Calculated properties

Zn at the coincidence interface of Rh(111) with O-terminated α-quartz SiO2(0001), substituting on the most compressed Rh site, one solute atom per 0.81 nm², matched at 13:4 surface cells, rotated by 13.9°, SiO2 strained by -1.5% and -1.5% | r²SCAN (remark: not checked against measurements; an idealized interface, with no sites tried inside the SiO2) | solute binding energy relative to a substitutional site in bulk Rh, negative if bound: -0.47 eV
Mo at the coincidence interface of Rh(111) with Ta-terminated WC-type TaN(0001), one solute atom per 1.00 nm², matched at 16:13 surface cells, rotated by 13.9°, TaN strained by 1.5% and 1.5% | RPBE (remark: not checked against measurements; an idealized interface, with no sites tried inside the TaN) | E_seg at the most favorable segregation site, relative to a substitutional site in bulk Rh (negative if bound): 0.17 eV
Ag solute at the Σ7(321)[-111] STGB of fcc Rh, replacing the most tightly squeezed rhodium atom, one solute atom for every 0.81 nm² | r²SCAN (remark: this method missed its lab check) | solute binding energy relative to a substitutional site in bulk Rh, negative if bound: 0.06 eV
copper at the coherent Rh(111)//Ru(0001) interphase boundary, area per solute 0.75 nm², surface cell ratio 1:1, relative rotation 0°, residual Ru strain -0.6% / -0.6% | PBEsol (remark: not checked against measurements; an idealized interface, with no sites tried inside the Ru) | E_seg at the most favorable segregation site, relative to a substitutional site in bulk Rh (negative if bound): -0.07 eV
Mg at the Rh(111)/β-Si3N4(0001) coincidence interface, one impurity atom per 1.56 nm², near-coincidence match of 25:3 surface cells, in-plane rotation 30°, misfit accommodated by straining Si3N4 2% and 2% | r²SCAN (remark: not checked against measurements; an idealized interface, with no sites tried inside the Si3N4) | E_seg at the most favorable segregation site, relative to a substitutional site in bulk Rh (negative if bound): -0.92 eV
V at the coincidence interface of Rh(111) with Al-terminated α-Al2O3(0001), one solute atom per 0.75 nm², matched at 3:1 surface cells, rotated by 30°, Al2O3 strained by -2.2% and -2.2% | r²SCAN (remark: not checked against measurements; an idealized interface, with no sites tried inside the Al2O3; the cell's two interfaces act on each other across the thin layer; the host has moments that may be an artifact) | E_seg at the most favorable segregation site, relative to a substitutional site in bulk Rh (negative if bound): -0.36 eV
Mo solute at the Rh(111)∥BLG coincidence-lattice interface, area per solute 0.81 nm², commensurate at 13:16 surface cells, twist angle of 13.9°, in-plane strains of -1.6% and -1.6% in the graphene | RPBE+D4 (remark: not checked against measurements; an idealized interface, with no sites tried inside the graphene; its dispersion energy is unsure; its electronic state is unsure) | E_seg at the most favorable segregation site, relative to a substitutional site in bulk Rh (negative if bound): -0.40 eV
Ru at the coincidence interface of Rh(111) with N-terminated wurtzite AlN(000-1), substituting on the most open Rh site, one solute atom per 0.75 nm², matched at 4:3 surface cells, rotated by 30°, AlN strained by -0.1% and -0.1% | r²SCAN (remark: not checked against measurements; an idealized interface, with no sites tried inside the AlN) | solute binding energy relative to a substitutional site in bulk Rh, negative if bound: 0.19 eV
Sn at the Rh(111)/TiN(111) coincidence interface with Ti-terminated TiN, substitutional at the Rh site under greatest compression, 1.00 nm² per solute, 16:13 supercell matching, rotation 13.9°, in-plane strain in TiN of -0.4% and -0.4% | r²SCAN (remark: not checked against measurements; an idealized interface, with no sites tried inside the TiN) | solute binding energy relative to a substitutional site in bulk Rh, negative if bound: 0.11 eV